First-principles data

Calculations on a vacancy of Hf in HfSiO4 in I41/amd (net spin 2 μB at charge +2 and 1 μB at charge +1, in a metastable form at charge +1) with DD-r2SCAN (remark: such barriers missed their lab check, and real ones can be far lower) yield a Marcus barrier for hole capture in charge state +1 of 0.00 eV.
With HSE06, we obtain for a near-interface Ge dangling bond backed by three Ge, HfO₂ on Ge(001) (bottom interface Ge(001)/HfO₂, no. 2, 0.6 Å on the Ge side) (remark: one site in one model; one charge is only metastable; this method failed its lab check on Si and SiC) a Fermi level above the amorphous HfO₂ VBM at which charge states 0 and -1 have equal formation energy of 1.76 eV and an energy from the 0/-1 transition level up to the amorphous HfO₂ CBM of 3.80 eV.
Calculations on an isolated neutral Ga–Tl atom pair (head-on impact, CM-frame energies, lowest electronic state obtained) with scalar-relativistic ωB97M-V (remark: not checked against measurements) yield a minimum internuclear distance at a collision energy of 300 eV of 0.924 Å, a minimum internuclear distance at a collision energy of 1000 eV of 0.681 Å and a minimum internuclear distance at a collision energy of 3000 eV of 0.502 Å.
With scalar-relativistic MP2, we obtain for an isolated pair of neutral O and Cd atoms (lowest electronic state found, head-on collision, by centre-of-mass energy) (remark: not checked against measurements) a minimum internuclear distance at a collision energy of 1 eV of 1.542 Å, a minimum internuclear distance at a collision energy of 3 eV of 1.461 Å, a minimum internuclear distance at a collision energy of 10 eV of 1.309 Å, a minimum internuclear distance at a collision energy of 30 eV of 1.119 Å, a minimum internuclear distance at a collision energy of 100 eV of 0.876 Å and a minimum internuclear distance at a collision energy of 300 eV of 0.663 Å.
Calculations on polar orthorhombic (Pca21) ZrO2 with Ce on 12.5% of the cation sites, with the dopants clustered on neighbouring sites (stress-free, Zr28Ce4O64 cell) with HSE06 (remark: not checked against measurements) yield a one third of the trace of the optical dielectric tensor of 4.80.
With r2SCAN+rVV10, we obtain for a C atom (bonded to H, N and C, and to Ru of the surface; one of 2 alike) of intact adsorbed imidazole on pristine Ru(0001) (surface coverage 0.99 nm⁻²) a r(C-H) of 1.08 Å, a r(C-N) of 1.42 Å, a bonded C–C distance of 1.43 Å, an adsorbate–substrate bond distance d(C–Ru) of 2.27 Å and a vertical distance above the highest heavy atom of the adsorbate-free surface of 2.2 Å.
Calculations on F interstitial at the coincidence-site interface between Si-terminated CoSi₂(111) and Ta-terminated WC-type TaN(0001) (one impurity atom per 0.86 nm², near-coincidence match of 7:12 surface cells, in-plane rotation 10.9°, misfit accommodated by straining TaN -2.2% and -2.2%) with PBEsol (remark: the same calculation in r2SCAN missed its lab check; an idealized interface, with no sites tried inside the TaN; the conductor would break within itself first) yield a Rice-Wang change in work of separation per solute atom, solute on the CoSi₂ fracture surface (negative if embrittling) of -2.17 eV.
With DD-PBE0 on r2SCAN geometries, we obtain for an added Na atom in a-SiCN:H (H content 21 at.%) (total charge +1, E_F halfway between the band edges, sample mean over cells with the metal at each cell's lowest-energy site) (remark: not checked against measurements; the glass is a bond-switching model; the guest binds to a flaw of the glass in some cells; the glass settled further in some cells) a formation energy with μ_Na set to the energy of an isolated Na atom of -1.68 eV.